* Ni2 O8 P2 Sr1 [R-3]: HSE06 hybrid DFT theoretical band gap 5.6 eV
* In3Bi [P4/mmm]: HSE06 hybrid DFT theoretical band gap 0.0 eV
* Au1 Cl8 H2 K1 [P-1]: HSE06 hybrid DFT theoretical band gap 2.9 eV
* CsCl-type YbRu: HSE06 hybrid DFT theoretical band gap 0.0 eV
* Cl1 F2 Ge1 K1 [P2_1/m]: HSE06 hybrid DFT theoretical band gap 4.7 eV
* Co1 H4 La1 [Cmcm]: r2SCAN meta-GGA theoretical band gap 0.7 eV
* Cs2 Pd3 S4 [P6_3/mmc]: HSE06 hybrid DFT theoretical band gap 2.4 eV
* Br6 In2 Rb1 Sc1 [R-3]: HSE06 hybrid DFT theoretical band gap 3.6 eV
* Cd4 S1 Se1 Te2 [I-42m]: HSE06 hybrid DFT theoretical band gap 1.4 eV
* Cs2 I3 K1 [P-3m1]: r2SCAN+rVV10 theoretical band gap 4.4 eV
* C6H5FN2O [P2_1/c]: HSE06 hybrid DFT theoretical band gap 3.7 eV
* C8H12N2S2Zn2 [Cmc21]: HSE06 hybrid DFT theoretical band gap 4.3 eV
* AgCoF3 [R-3c]: GW (G₀W₀@r2SCAN) theoretical band gap 3.3 eV
* C4H4N2O3 [P2_1/c]: HSE06 hybrid DFT theoretical band gap 5.4 eV
* Rb2 S4 Tm1 Y1 [P2/m]: HSE06 hybrid DFT (remark: 4f levels left out) theoretical band gap 3.2 eV
* K8As2O [P-1]: HSE06 hybrid DFT theoretical band gap 0.2 eV
* Ce4N2Te3 [C2/m]: HSE06 hybrid DFT theoretical band gap 1.0 eV
* cesium hexachloroplumbate(IV) [Fm-3m]: GW (G₀W₀@r2SCAN) theoretical band gap 3.6 eV
* wurtzite indium antimonide [P6_3mc]: r2SCAN+rVV10 theoretical band gap 0.1 eV [experiment: InSb (sphalerite, F-43m): band gap 0.18 eV (at Γ)]
* Li2 Np2 S6 V1 [C2/m]: HSE06 hybrid DFT theoretical band gap 1.4 eV
* H2 Mg3 O10 S2 [P4_32_12]: HSE06 hybrid DFT theoretical band gap 7.8 eV
* C16H16N2O4S [P2_1]: r2SCAN+rVV10 theoretical band gap 2.0 eV
* Ta2MoCo [Fm-3m]: r2SCAN meta-GGA theoretical band gap 0.0 eV
* As2 Ba1 O8 V1 [C2/m]: HSE06 hybrid DFT theoretical band gap 3.0 eV
* Ag2 Cd1 S2 Se2 Si1 [C2]: GW (G₀W₀@r2SCAN) theoretical band gap 1.9 eV
* NaTlTcCl6 [P-31c]: HSE06 hybrid DFT theoretical band gap 2.5 eV
* Ag1 Au1 Pd1 Y1 [F-43m]: r2SCAN meta-GGA theoretical band gap 0.0 eV
* Br6 Se1 Tl2 [I4/m]: r2SCAN+rVV10 theoretical band gap 1.8 eV
* Ca1 O8 P2 Zr1 [C2/m]: HSE06 hybrid DFT theoretical band gap 5.5 eV
* Ac3 O8 Rb4 Y1 [R-3m]: HSE06 hybrid DFT theoretical band gap 4.2 eV
* Ac2 K3 O6 Y1 [C2/m]: HSE06 hybrid DFT theoretical band gap 4.8 eV
* Al10 O19 Si2 [Pm]: HSE06 hybrid DFT theoretical band gap 5.5 eV